Calculated properties

tetragonal Ca2CdZnO4 (I-42m, No. 121) / LDA (remark: doubtful: it includes the strain energy of another functional's geometry) / formation energy from the elements -2.31 eV per atom
rhombohedral Co4As3PSeS3 (R3, No. 146) / PBEsol / formation energy from the elements -0.57 eV per atom
trigonal RaSrPd2O6 (P3m1, No. 156) / r2SCAN+D3(BJ) / average electron effective mass 3.42 m_0
rhombohedral MgCdZnS3 (R3m, No. 160) / HISS / theoretical band gap 3.36 eV
CaAg3Si (I4mm) / PET-OMat-S (machine-learned potential) / formation energy from the elements -0.19 eV per atom
tetragonal Ga4SnAs2Se (I-42m, No. 121) / mTASK / average electron effective mass 0.06 m_0
BaSr4N2Te2 (C2/m) / r2SCAN+D3(BJ) (remark: doubtful) / static dielectric constant ε_0 17.6
tetragonal HfTi5C3N3 (P4mm, No. 99) / PET-MAD-S 1.6 (machine-learned potential) / Voigt–Reuss–Hill shear modulus 169.6 GPa / VRH-averaged elastic modulus E 414.8 GPa / elastic stiffness constant C11 458.5 GPa / elastic stiffness constant C12 178.6 GPa / elastic stiffness constant C13 105.5 GPa / elastic stiffness constant C33 550.7 GPa